Computed values

| crystal | symmetry | theory | maximum polar-mode LO frequency ω_LO [cm-1] |
|---|---|---|---|
| Ba2TeSe | R-3m | r2SCAN and r2SCAN+rVV10 | 159 |